First-principles data

gas-phase dissociative electron attachment e⁻ + Ir(C5Me5)(CO)2 → Ir(C5Me5)(CO)⁻ + CO / B2GP-PLYP-D3(BJ)//ωB97X-D3(BJ) (remark: not checked against measurements) / thermochemical onset at 0 K: 1.63 eV
gas-phase dissociative electron attachment e⁻ + ZnMeBr → ZnBr⁻ + CH3 / B2GP-PLYP-D3(BJ)//ωB97X-D3(BJ) (remark: not checked against measurements) / thermochemical onset at 0 K: 0.88 eV
the gas-phase dissociative electron attachment e⁻ + Zr(iPr)Cl3 → ZrCl3⁻ + iPr / r2SCAN-D4//ωB97X-D3(BJ) (remark: not checked against measurements; a ground state's spin is unsure) / thermochemical onset at 0 K: 1.21 eV
the gas-phase dissociative electron attachment e⁻ + LaMe2 → LaMe⁻ + CH3 / ωB97M-V//ωB97X-D3(BJ) (remark: not checked against measurements) / thermochemical onset at 0 K: 1.98 eV
the gas-phase dissociative ionization e⁻ + SnH(NH2)3 → Sn(NH2)3⁺ + H + 2 e⁻ / ωB97M-V//ωB97X-D3(BJ) (remark: not checked against measurements; a structure keeps a stray imaginary mode) / thermochemical onset at 0 K: 9.54 eV
the gas-phase dissociative electron attachment e⁻ + ZrO(OH) → Zr(OH)⁻ + O / PBE0-D3(BJ)//ωB97X-D3(BJ) (remark: not checked against measurements) / thermochemical onset at 0 K: 7.10 eV
dissociative electron ionization of gaseous Co(allyl) to the allyl cation, a neutral cobalt atom and 2 electrons / B2GP-PLYP-D3(BJ)//ωB97X-D3(BJ) (remark: not checked against measurements) / thermochemical onset at 0 K: 9.81 eV
gas-phase EI fragmentation GaBr2 + e⁻ → [GaBr]⁺ + Br + 2e⁻ / B2GP-PLYP-D3(BJ)//ωB97X-D3(BJ) (remark: not checked against measurements) / thermochemical onset at 0 K: 11.10 eV
gas-phase ion-pair formation e⁻ + AlMe2(tBu) → AlMe(tBu)⁺ + CH3⁻ + e⁻ / PBE0-D3(BJ)//ωB97X-D3(BJ) (remark: not checked against measurements) / thermochemical onset at 0 K: 9.46 eV
gas-phase dissociative ionization e⁻ + Se(iPr)Cl → Se(iPr) + Cl⁺ + 2 e⁻ / B2GP-PLYP-D3(BJ)//ωB97X-D3(BJ) (remark: not checked against measurements) / thermochemical onset at 0 K: 15.52 eV
gas-phase ion-pair formation e⁻ + AlMe3(PH3) → AlMe3⁻ + PH3⁺ + e⁻ / r2SCAN-D4//ωB97X-D3(BJ) (remark: not checked against measurements) / thermochemical onset at 0 K: 10.06 eV
the gas-phase dissociative electron attachment e⁻ + Hf(NMe2)2(OiPr) → Hf(NMe2)(OiPr) + NMe2⁻ / B2GP-PLYP-D3(BJ)//ωB97X-D3(BJ) (remark: not checked against measurements) / thermochemical onset at 0 K: 3.29 eV